Calculated properties

We ran WC on GeSiO4 (space group P-421m) (+1% uniaxial strain along [001]) and found that its calculated minimum direct band gap is 2.833 eV.